When the (10-10) surface of MgSn5 (P-62m) (14.8 Å film) is calculated with r2SCAN, the surface energy is 0.2 J/m².
When the (1 0 0) face of ZrNiSi (Imm2, #44) (slab thickness = 5.9 Å) is calculated with PET-OMat-S (machine-learned potential), the surface energy is 2.2 J/m².
We ran HSE03 on the (101̄0) face of ZrRh₃Zn₂ (P3̄m1, #164) (slab thickness = 11.3 Å) (remark: doubtful: it includes the strain energy of another functional's geometry) and found that its surface energy is 2.1 J/m².
We ran r2SCAN on the (0 0 1) face of Ni₅Ga₆ (Immm, #71) (slab thickness = 11.9 Å) and found that its surface energy is 1.3 J/m².
We ran r2SCAN+SOC on the (101̄1) face of RuRh₄ (R3̄m, #166) (slab thickness = 9.2 Å) and found that its surface energy is 2.7 J/m².
When the (1 0 0) face of LaRhAgGa₂ (P4/nmm, #129) (slab thickness = 4.3 Å) is calculated with PBEsol, the surface energy is 1.2 J/m².
When the (0 1 0) face of CuAlSeTe (Cc, #9) (slab thickness = 12.2 Å) is calculated with PBEsol, the surface energy is 0.4 J/m².
When the (1 0 0) face of Sr₂MgZnBi₄ (I4̄m2, #119) (slab thickness = 4.5 Å) is calculated with r2SCAN, the surface energy is 0.4 J/m².
When the (1 0 0) face of AgIBr₂ (C2/m, #12) (slab thickness = 3.7 Å) is calculated with PBEsol+D3(BJ) (remark: doubtful: it includes the strain energy of another functional's geometry), the surface energy is 0.2 J/m².
We ran r2SCAN on the (101̄0) face of Mo₂C (P3̄1m, #162) (slab thickness = 18.0 Å) and found that its surface energy is 3.2 J/m².
We ran r2SCAN on the (1 0 1) face of MnIr₂Al₃ (P4/mmm, #123) (slab thickness = 11.2 Å) and found that its surface energy is 2.4 J/m².
When the (1 0 0) face of CaCo₂B₂N (I4/mmm, #139) (slab thickness = 5.1 Å) is calculated with r2SCAN+rVV10, the surface energy is 2.4 J/m².
When the (112̄0) face of BaLaAu₄ (P6/mmm, #191) (slab thickness = 4.8 Å) is calculated with MACE-MPA-0 (machine-learned potential), the surface energy is 0.6 J/m².
When the (0 1 0) face of Mn₆Rh₅Pd (Cmmm, #65) (slab thickness = 12.7 Å) is calculated with MACE-MPA-0 (machine-learned potential), the surface energy is 1.8 J/m².
We ran HSE06 on the (0 1 0) face of ordered Cs₀.₄Li₀.₆At (C2/m, #12) (slab thickness = 9.6 Å) and found that its surface energy is 0.1 J/m².
We ran HISS on the (1 0 0) face of Ca₂CdSbBi (Cmc2₁, #36) (slab thickness = 9.3 Å) (remark: doubtful: it includes the strain energy of another functional's geometry) and found that its surface energy is 0.8 J/m².
When the (1 0 0) face of Y₂ZrP₃ (I4/mmm, #139) (slab thickness = 3.9 Å) is calculated with vdW-DF3-opt1 (remark: doubtful: it includes the strain energy of another functional's geometry), the surface energy is 1.5 J/m².
We ran PBEsol on the (101̄0) face of D019 Ni₃In (slab thickness = 9.1 Å) and found that its surface energy is 1.5 J/m².
We ran r2SCAN on the (101̄0) face of Ag₅Al (P6̄2m, #189) (slab thickness = 17.1 Å) and found that its surface energy is 1.1 J/m².
When the (010) surface of Sr2Ag2ZrS5 (C2/m) (3.9 Å film) is calculated with r2SCAN, the surface energy is 0.4 J/m².
We ran PBEsol on the (001) surface of SrPdIn (Pnma) (8.5 Å film) and found that its surface energy is 0.9 J/m².
When the (0 1 0) face of V₂CuGa (P2₁/m, #11) (slab thickness = 7.8 Å) is calculated with PET-MAD-S 1.6 (machine-learned potential), the surface energy is 2.1 J/m².
We ran r2SCAN+D3(BJ)+SOC on the (101̄0) face of Sr₆SiSn₂ (P6̄2m, #189) (slab thickness = 7.5 Å) (remark: doubtful: it includes the strain energy of another functional's geometry) and found that its surface energy is 0.7 J/m².
When the (101̄0) face of NiCu₂ (P3̄m1, #164) (slab thickness = 10.8 Å) is calculated with PBEsol, the surface energy is 2.2 J/m².